Task: estimate the r²SCAN with HSE06 band edges result for a TiIr3 contact on c-BN(001) (remark: this method failed its lab check).
Answer: electron injection barrier 3.78 eV and hole injection barrier 2.00 eV

Q: What does r²SCAN+rVV10 give for P63mc MgTe(11-20) on C2/m HgCdO2(11-1)?
A: The work per unit area to separate the interface into two free surfaces is 0.77 J m⁻², the smallest cross-interface atomic separation is 1.96 angstrom and the interface dipole (ID) is 1.06 eV.

Task: estimate the r²SCAN+rVV10 result for Rh(111)/rutile-type TiO2(100).
Answer: interface distance d_int 1.97 angstrom

Q: What does HSE06+SOC give for the Mg0.75Cd0.25S–Cd0.0625Mg0.9375S0.9375Te0.0625 heterointerface, (001) orientation, at the in-plane lattice constant of GaAs?
A: The CBO (second layer relative to the first layer) is 0.268 eV, the VBO (first layer relative to the second layer) is -0.489 eV, the calculated E_g(first layer) is 3.705 eV and the calculated E_g(second layer) is 3.484 eV.

Task: estimate the r2SCAN result for an Al contact on 4H-SiC(0001).
Answer: interfacial energy σ 1.52 J m⁻²

Q: What does r²SCAN with HSE06 band edges give for crystalline IrW on amorphous HfSiO4 (remark: a learned potential made the glass; doubtful)?
A: The hole injection barrier is 4.098 eV.

Q: What does r²SCAN+rVV10 give for Pa-3 CuS2(100) on I4/mmm Gd2BiO2(001)?
A: The work per unit area to separate the interface into two free surfaces is 2.91 J m⁻², the smallest cross-interface atomic separation is 2.73 angstrom and the ΔΦ (film relative to the substrate) is 1.36 eV.

Task: estimate the r2SCAN result for a NiSb contact on GaN(10-10).
Answer: interfacial energy σ 1.72 J m⁻²

Task: estimate the a dielectric-dependent hybrid+SOC result for the Na0.5K0.5TaO3–LaScO3 heterointerface, (001) orientation, at the in-plane lattice constant of Na0.5K0.5TaO3 (remark: this method failed a lab check: barrier for electrons).
Answer: CBO (second layer relative to the first layer) 2.481 eV

Task: estimate the r²SCAN+rVV10 result for ZnSe(110) (F-43m) with an AlGa3N4(010) (Cm) [wurtzite (11-20)] overlayer.
Answer: work per unit area to separate the interface into two free surfaces 0.76 J m⁻², smallest cross-interface atomic separation 2.01 angstrom and interface dipole (ID) -0.08 eV

Task: estimate the r2SCAN result for a MgAu contact on GaAs(110).
Answer: interfacial energy σ 0.73 J m⁻²

Q: What does r2SCAN give for a ScNi2Ga contact on 4H-SiC(000-1)?
A: The interfacial energy σ is 1.02 J m⁻².